DFT results

Compound; Space group; System; Theory; Remark; Result
gas-phase reaction Ti(OMe)3(OEt) → Ti(OH)(OMe)3 + C2H4; -; -; PBE0-D3(BJ); -; "size of the imaginary frequency along the reaction coordinate at the transition state 1938 cm^-1; C-H distance of the breaking bond at the TS 1.363 Å; O-C distance of the breaking bond at the TS 1.932 Å; forming O-H bond length in the transition state 1.296 Å"
B-doped layered hexagonal Al0.67Sc0.33N (8.33% of cation sites, layers held flat); -; pinned to the wurtzite polymorph's (0001) surface mesh, biaxial in-plane strain of 0%, cation disorder from a single Al28Sc16B4N48 SQS; r²SCAN+rVV10; not checked against measurements; relative energy with respect to the wurtzite film 191.8 meV per formula unit
the gas-phase ion-pair formation e⁻ + AlF2Br → AlFBr⁺ + F⁻ + e⁻; -; -; r²SCAN-D4//ωB97X-D3(BJ); not checked against measurements; minimum energy thermochemically required for the reaction at 0 K 11.32 eV
RhSi; #198; unsupported nanowire of diameter 1.06 nm with its axis along [100], made, wire stoichiometry Rh16Si16, 32 atoms in the 1D unit cell; PBEsol on rescaled r²SCAN geometries; -; electronic density of states at the Fermi energy, N(EF) 0.320 states/(eV atom)
La3Tl5; #63; r2SCAN cell and atomic positions, with c > a > b; LAK; -; "ρ₀λ product along a (constant mean free path approximation) 30.6 ×10⁻¹⁶ Ω m²; resistivity–mean free path product for transport along b, constant-λ approximation 36.2 ×10⁻¹⁶ Ω m²; c-axis ρ₀λ figure of merit in the constant-mean-free-path approximation 29.1 ×10⁻¹⁶ Ω m²; ρ×λ figure of merit (constant mean free path, from the isotropic average of the conductivity tensor) 31.7 ×10⁻¹⁶ Ω m²"
clean Cu(100) surface after uptake of 3.9 N atoms/nm²; -; reaction NH3(g) → N(surface) + 3/2 H2(g), A = 1.01 nm² per surface cell; rev-vdW-DF2//r²SCAN+rVV10; r2SCAN+rVV10 missed its lab check; average reaction energy from zero to this coverage 1.18 eV
surface reaction Ru(cyclo[CH2CHCHCHCHCH])_ads → Ru_ads + cyclo[CH2CHCHCHCHCH]_ads on Ru(0001); -; -; rev-vdW-DF2; "this method missed its lab check; the path may rise further; only an estimate, as no saddle converged"; reaction barrier measured from the adsorbed reactant 0.78 eV
F_i in low-density a-InGaZnO4 (ρ = 5.24 g/cm³); -; fluoride bridging three In atoms when the charge is -1, In–F bonds 2.20 Å, 2.30 Å and 2.60 Å long, EF at the conduction band bottom, F chemical potential taken from ½F2; HSE06; "a learned potential made the glass; not checked against measurements; one site in one model"; charged-state formation energy (q = -1) -3.25 eV
α-cristobalite SiO2(101) surface with 4.9 single silanols/nm²; -; etch step (*O)3Si(OCH3) + HF(g) + H2O(g) → (*O)2SiF(OCH3) + *OH + H2O(g) (HF breaking the Si-O back bond, with H2O as the proton's relay), 1.63 nm² slab model; r²SCAN+rVV10; -; "barrier ZPE correction (referenced to the adsorbed initial state) -0.01 eV; zero-point energy correction to the TS energy with respect to the isolated reactants 0.17 eV; zero-point energy correction to the co-adsorption energy of the two reactant molecules 0.19 eV; zero-point contribution to ΔE_rxn from separated reactants to separated products 0.11 eV"
alpha-WSi2; -; Fuchs–Sondheimer p = 0, no grain-boundary scattering, averaged over orientations; r²SCAN + a Boltzmann size-effect model; "not checked against measurements; its bulk resistivity comes from a calculation that missed its lab check"; "electrical resistivity at T = 295 K for a square cross-section interconnect line with 5 nm width 116 μΩ cm; electrical resistivity at T = 295 K for a square cross-section interconnect line with 10 nm width 64.0 μΩ cm; electrical resistivity at T = 295 K for a square cross-section interconnect line with 20 nm width 37.4 μΩ cm; electrical resistivity at T = 295 K for a square cross-section interconnect line with 50 nm width 21.2 μΩ cm"
gas-phase reaction AlH2(tBu) → AlH + isobutane; -; -; ωB97M(2)//PBE0-D3(BJ); not checked against measurements; reaction enthalpy change, ΔH_rxn (298 K) 84.9 kJ mol⁻¹
bare bixbyite In2O3(111); -; ligand transfer O* + SF4 → O-SF3* + F*, which hands F to a top In atom (originally bonded to 5 O), 1.78 nm² cell; r²SCAN+rVV10; "other bonds change too; the ligand ends on another atom"; "F-In distance in the product between the atoms that were meant to bond 3.81 Å; d(S–O) of the new bond in the product 1.49 Å"
gaseous SbCl3(PH3); -; name: trichloro(phosphine)antimony; ωB97M-V//ωB97X-D3(BJ); "not checked against measurements; DFT may falsely share the charge between the ion's pieces"; adiabatic ionization energy (cation is a weakly bound complex of fragments) 9.01 eV
InP; -; Ir replacing In, μ_tot(q = +1) = 1 μB, μ_tot(q = 0) = 2 μB; DD-r²SCAN; "the spin is unsure; such values missed their lab check"; "vertical emission energy for radiative electron capture at charge state +1 0.57 eV; vertical defect-to-conduction-band transition energy, initial charge 0 0.91 eV; vertical transition energy for radiative hole capture, initial charge state 0 0.57 eV; vertical excitation energy from the VBM to the defect level, initial charge state +1 0.91 eV"
pristine NiSi(010) in the Pnma setting with b as the smallest lattice parameter; -; "C atom (bonded to 3 H and Si; one of 3 alike) of intact adsorbed SiHMe3, adsorption density 0.89 nm⁻²"; r²SCAN ΔSCF on r²SCAN+rVV10 geometries; "its lab check passed, but had no case like this; the thin slab distorts; the surface is metastable, as it has a lower form; the hole is probably overscreened in this small cell"; C 1s core-level binding energy (CLBE, Fermi-level reference, aligned to one measured peak) 284.48 eV
β-Si3N4(0001) slab terminated by 6.0 NH2 and 6.0 NH per square nanometer of surface; -; "Zr atom (in C6H18N3Zr; bonded to 3 N, and to 2 N of the surface) of the adsorbed product of the step N-H* + Zr(NMe2)4 → N-Zr(NMe2)3* + HNMe2, adsorption density 0.67 nm⁻²"; PBEsol ΔSCF on r²SCAN+rVV10 geometries; "its lab check passed, but had no case like this; its calibration, in a metal, may not carry over; the product may have lower forms; less sure for a transition metal in a compound"; Zr 3d5/2 core-level binding energy (CLBE, from the surface's pre-adsorption vacuum level, aligned to one measured peak) 183.86 eV
Y on the Hf sublattice paired with a missing O atom at the 180° ferroelectric domain wall on (010) in polar orthorhombic (Pca2₁) HfO2; -; wall without tetragonal-mode reversal or polar-layer shift, moving with O kept inside its metal tetrahedron, one q = +1 complex per 53 Å² of wall, located at (0, 0, 0) and (-0.25, -0.25, -0.25) in the non-polar parent cell, 3-fold O site; r²SCAN+rVV10; not checked against measurements; energy barrier for moving the defect-free domain wall over the same wall area 0.264 eV
MoN; #62; one H atom captured by the Mo monovacancy, Mo vacancy creation plus H insertion beside 1 N, chemical potentials set by H2 gas and pure molybdenum; r²SCAN+rVV10 on rescaled r²SCAN geometries; "not checked against measurements; the defect's cell may have distorted, which slightly raises its energy"; "energy of solution ΔE_sol (ZPE not included) 1.46 eV; zero-point-corrected dissolution energy (zero-point term from r²SCAN) 1.63 eV"
the second transition state in the aqueous cleavage of the Si-O bond of Si(OSiH3)2F-OSiH3 (a cluster model of SiO2) by H2SO4; -; "3 further explicit waters, etchant at 1 mol/L, its parts already together, associative path; at this point: H transfer"; B3LYP-D4/C-PCM; -; "Si–O distance to the leaving group 1.805 Å; imaginary-mode frequency νi (magnitude) 402 cm^-1"
monoclinic HfO2; #14; Re replacing Hf, μ_tot(q = +1) = 2 μB, μ_tot(q = 0) = 3 μB; HSE06; "a lower electronic state was found; the host also self-traps holes; from an extrapolated curve; such barriers missed their lab check, and real ones can be far lower"; hole capture barrier Eb (classical, CCD, initial charge state q = 0) 0.59 eV
polar o-HfO2 with 6.25% of the cations replaced by Lu and 1.56% of the O sites left vacant as compensation; -; cell relaxed to zero stress, single Hf30Lu2O63 SQS, all units switched together via the tetragonal structure; PBEsol; "not checked against measurements; the tetragonal structure is distorted"; "transition-state energy for polarization switching, relative to the initial polar state 61.9 meV per formula unit; E_reversed − E_initial (dopants fixed in place) 10.5 meV per formula unit; ½ΔP on switching, c-axis component 50.1 μC/cm2"
the gas-phase reaction ZnMe2(NMe3) → ZnMe2 + NMe3; -; -; ωB97M(2)//PBE0-D3(BJ); not checked against measurements; BDE at 298 K 41.5 kJ mol⁻¹
amorphous SiBCN with 8 at.% H (Si28B24N54C8H10 model); -; reaction Si-C + HBr → Si-Br + H-C of one molecule with one Si-C bond, 1.93 Å bond selected for a low-energy activated complex, first shell of 3 N and 1 C for the attacked Si, 2 B and 2 Si for the leaving C, Si–C–neighbor angles 95°, 112°, 129°; r²SCAN on r²SCAN+rVV10 geometries; "not checked against measurements; the glass is a bond-switching model; this glass's gap and easiest reactions may be those of defects"; pre-reaction complex (PRC) formation energy from the free gas molecule and the empty glass host -0.20 eV
clean (110) surface of molybdenum; -; "reaction [C4H9S]* + TaCl5 → Cl* + [C4H9S]TaCl4 at a full inhibitor layer of butanethiol (bound by BuSH → C4H9S* + ½ H2; 5.9 per nm²), slab cell with a surface area of 1.54 nm²"; r²SCAN+rVV10; "an inhibitor lifts off the surface, over an unknown barrier; includes a rearrangement of the surface"; "Bader net atomic charge of the reacting Mo at the saddle point 0.04 e; Bader net atomic charge of the reacting S at the saddle point -0.49 e; Bader net atomic charge of the reacting Ta at the saddle point 1.84 e; Bader net atomic charge of the reacting Cl at the saddle point -0.65 e"